Y-Pd-In compound Y3PdIn5 (space group No. 189) by PBEsol -> wavenumber of the lowest-lying optical phonon at the Brillouin zone centre (negative if imaginary) 70.56 cm-1
Mo-Pt compound MoPt3 (space group No. 166) by HSEsol -> V/N 14.8 Å3/atom